1. HZO (space group No. 4), N_i, ordered alloy, under the most favorable growth conditions for the defect, Δμ_N = -1.03 eV relative to the elemental phase: r2SCAN with HSE06 band edges (remark: a lower state may be missing; not checked against measurements) formation energy at the VBM for charge state -3 14.85 eV, midgap formation energy 5.49 eV